Calculated properties

Calculations on KTlAg6Se4 in Cm, no. 8 with LAK yield a KAg3Se2–TlAg3Se2 mixing energy (C2/m endmembers as reference) of -0.263 meV per atom.